tetragonal Ba2TiRuO6 (#139) / GAM / DOS near EF (about ±0.4 eV): 0.258 states/eV per atom / spin polarization around the Fermi energy: -88.26 % / maximum spin magnetic moment on a single atom: 1.410 μ_B
rhombohedral PuCo3 (#166), under biaxial strain of +1% in the (0001) plane / DFT (LDA) (remark: doubtful) / DOS near EF (about ±0.4 eV): 2.091 states/eV per atom / spin polarization around the Fermi energy: 68.48 % / maximum spin magnetic moment on a single atom: 4.487 μ_B
monoclinic CrPt5 (#6), -1.2% uniaxial deformation along [010] / MS-PBEl / DOS near EF (about ±0.4 eV): 1.148 states/eV per atom / maximum spin magnetic moment on a single atom: 2.826 μ_B
trigonal Pb4GeSi7 (#156) / WC (remark: doubtful: the cell's symmetry or starting geometry may have kept it from a lower structure) / DOS near EF (about ±0.4 eV): 0.412 states/eV per atom
monoclinic Au8InSn2 (#12), (001) biaxial strain, ε∥ = -2.25%, ε⊥ = 0 / DFT-HSE06 / DOS near EF (about ±0.4 eV): 0.254 states/eV per atom
monoclinic In5Te6 (#12), under biaxial strain of -1.5% in the (010) plane / DFT-r2SCAN / DOS near EF (about ±0.4 eV): 0.291 states/eV per atom / strain energy: 3.239 meV per atom / average in-plane stress (tensile positive): -1.100 GPa
rhombohedral Cd6SnSSe6 (#160) / DFT-r2SCAN / DOS near EF (about ±0.4 eV): 0.086 states/eV per atom / Hill shear modulus: 30.81 GPa / isotropic Young's modulus in the Voigt–Reuss–Hill (VRH) scheme: 80.38 GPa / second-order elastic constant C11: 108.5 GPa / second-order elastic constant C12: 48.42 GPa / second-order elastic constant C13: 48.81 GPa
Ba3CaRu2Se9 (P-3m1) / SCAN / DOS near EF (about ±0.4 eV): 0.800 states/eV per atom